First-principles data

Task: estimate the r²SCAN result for missing O atom near the interface of amorphous Al2O3 with amorphous InGaZn4O7 (layer: amorphous Al2O3, distance from interface 2: 3.9 Å, bonded atoms: 4 Al) (remark: one site in one model; one charge is only metastable; a nearby site is lower; a lower state of another sort isn't counted; a lower structure may be missing; the same calculation in HSE06 missed its lab check).
Answer: transition level above valence band of amorphous InGaZn4O7 (+2/+1) 3.22 eV

Q: What does TASK give for Ga-on-Hf substitutional defect near the amorphous HfO2/amorphous InGaZn4O7 heterointerface (layer: amorphous HfO2, distance from interface 1: 0.7 Å, bonded atoms: 5 O) (remark: one site in one model; one charge is only metastable; the glass itself may hold the carrier; the same calculation in HSE06 missed its lab check)?
A: The transition level above valence band of amorphous InGaZn4O7 (0/-1) is -0.02 eV.